Calculated properties

GGA-PBEsol run on NaS2F2 in C2/m finished: K_0 = 29 GPa
HSE06 run on NaCuC2 in P4/mmm, +0.5% uniaxial strain along [100] finished: calculated E_g = 2.0 eV